Simulation summary

cubic CuGaGe (space group F-43m, No. 216) was studied in HSE06 hybrid DFT (remark: doubtful: it includes the strain energy of another functional's geometry), where its formation energy equals 0.0 eV per atom.
Al4TeSeS2Br4 (space group P1) was studied in DFT-LDA (remark: doubtful: it includes the strain energy of another functional's geometry), where its formation energy equals -1.1 eV per atom.
monoclinic PbSn5Se6 (space group C2/m, No. 12) was studied in DFT-LDA, where its formation energy equals -0.5 eV per atom.
Within HSE06 hybrid DFT, Sc2HfTe4 (space group Cmmm) is found to have a formation energy of -1.2 eV per atom.
Within HSE06 hybrid DFT, Ba2AsTaO6 (space group Fm-3m) is found to have a formation energy of -2.5 eV per atom.
orthorhombic La3P2S (space group Immm, No. 71) was studied in MACE-MPA-0 (machine-learned potential), where its formation energy equals -1.8 eV per atom.
Within HSE06 hybrid DFT, trigonal HfTa5C6 (space group P-3m1, No. 164) (remark: doubtful: it includes the strain energy of another functional's geometry) is found to have a formation energy of -0.8 eV per atom.
Within MS-B86bl, PbGe7 (space group P3m1) (remark: doubtful: it includes the strain energy of another functional's geometry) is found to have a formation energy of 0.1 eV per atom.